NaIrS2 (P-3m1) by r²SCAN -> E_f -0.88 eV per atom
V3Ru3Ga2 (R3m) by optB88-vdW (remark: doubtful: it includes the strain energy of another functional's geometry) -> E_f -0.32 eV per atom
TiNbAl6 (Cmmm) by LDA (remark: doubtful: it includes the strain energy of another functional's geometry) -> E_f -0.43 eV per atom
Mn2GeSn (P4/mmm) by r²SCAN (remark: not the ground state; doubtful: it includes the strain energy of another functional's geometry) -> E_f 0.30 eV per atom
Pb2Sc2S3Po2 (P-3m1) by r2SCAN+rVV10 -> E_f -1.12 eV per atom
SbS2 (Pa-3) by LDA (remark: doubtful: it includes the strain energy of another functional's geometry) -> E_f -0.10 eV per atom
Na2Sb2TeSe3 (P1) by SCAN (remark: doubtful: it includes the strain energy of another functional's geometry) -> E_f -0.65 eV per atom
Cr6AgSe8 (R-3) by r²SCAN -> E_f -0.35 eV per atom